[r2SCAN+U] double perovskite La2NiRuO6: density = 7.19 g/cm³, energy above competing phases = -17 meV/atom
[r²SCAN] PtVO4 [Cmmm, No. 65]: density = 8.30 g/cm³, energy above competing phases = 41 meV/atom, cohesive energy = 5.27 eV/atom
[r2SCAN+U] CuCrTeO6 [Pc, No. 7]: density = 6.03 g/cm³, energy above competing phases = 47 meV/atom
[r²SCAN] NiSb2O6 (nickel antimonate) [P42/mnm, No. 136]: density = 6.60 g/cm³, energy above competing phases = -131 meV/atom, cohesive energy = 4.50 eV/atom
[r²SCAN] PrHfPt [P4/nmm, No. 129]: density = 11.37 g/cm³, energy above competing phases = -65 meV/atom, states at Fermi level = 0.75 per eV per atom
[r²SCAN] Ba2PtSn6 [P-3m1]: density = 7.46 g/cm³, energy above competing phases = 62 meV/atom, cohesive energy = 3.83 eV/atom, states at Fermi level = 0.38 per eV per atom
[r²SCAN] La3Pd7Ge4 [C2/m, No. 12]: density = 8.97 g/cm³, energy above competing phases = 34 meV/atom, cohesive energy = 4.85 eV/atom, states at Fermi level = 0.48 per eV per atom
[r²SCAN] ScNi2Al [Fm-3m, No. 225]: density = 5.80 g/cm³, cohesive energy = 4.85 eV/atom, states at Fermi level = 0.541 per eV per atom
[r2SCAN+rVV10] Cd2MnO4 [Pbam, No. 55]: density = 7.20 g/cm³, energy above competing phases = 28 meV/atom, cohesive energy = 4.13 eV/atom
[r2SCAN+U] Sr2CrO4 [Immm, No. 71]: density = 5.30 g/cm³
[r²SCAN] RbC4N5 [P21/c, No. 14]: density = 1.96 g/cm³, energy above competing phases = 294 meV/atom, cohesive energy = 5.37 eV/atom
[r²SCAN] Hf5Si4 [P41212]: density = 10.50 g/cm³, energy above competing phases = 6 meV/atom, cohesive energy = 6.45 eV/atom, states at Fermi level = 0.51 per eV per atom
[r2SCAN+rVV10] LiAlS2 (lithium aluminum disulfide) [Pna21, No. 33]: density = 2.08 g/cm³, energy above competing phases = -77 meV/atom, cohesive energy = 4.35 eV/atom
[r²SCAN] Sr3WN4 [Pmn21, No. 31]: density = 5.38 g/cm³, energy above competing phases = 49 meV/atom, cohesive energy = 5.19 eV/atom
[r²SCAN] spinel magnesium gallate: density = 5.22 g/cm³, energy above competing phases = 20 meV/atom, cohesive energy = 5.05 eV/atom; vs measured: density = 5.298 g/cm³ (spinel, X-ray density)
[r²SCAN] Sr6Ru3O14 [P3, No. 143]: density = 4.90 g/cm³, energy above competing phases = 99 meV/atom, cohesive energy = 5.19 eV/atom
[r²SCAN] Cu2ZrSe2S [C2/m, No. 12]: density = 5.50 g/cm³, energy above competing phases = -5 meV/atom, cohesive energy = 4.52 eV/atom
[r²SCAN] CaInBr3 [Cmcm, No. 63]: density = 4.00 g/cm³, energy above competing phases = -2 meV/atom, cohesive energy = 3.39 eV/atom
[r²SCAN] Sr7Mg16CrO24 [Cm, No. 8]: density = 4.09 g/cm³, energy above competing phases = 117 meV/atom, cohesive energy = 5.15 eV/atom
[HSE] Ba3Ta2O7 [I4/mmm, No. 139]: density = 8.20 g/cm³, energy above competing phases = 90 meV/atom
[r²SCAN] MgAl(HPO4)(PO4)·2H2O [P21, No. 4]: density = 2.46 g/cm³, energy above competing phases = 8 meV/atom, cohesive energy = 4.87 eV/atom
[r²SCAN] Al7RhRu8O32 [P-1, No. 2]: density = 5.65 g/cm³, energy above competing phases = 15 meV/atom, cohesive energy = 5.45 eV/atom, states at Fermi level = 0.15 per eV per atom
[r²SCAN] LaSbS [Pnma, No. 62]: density = 6.08 g/cm³, energy above competing phases = -79 meV/atom, cohesive energy = 4.97 eV/atom, states at Fermi level = 0.05 per eV per atom
[r2SCAN+rVV10] InS [I4/mcm]: density = 4.91 g/cm³, energy above competing phases = 132 meV/atom, cohesive energy = 3.44 eV/atom; vs measured: InS (Pnnm): density = 5.18 g/cm³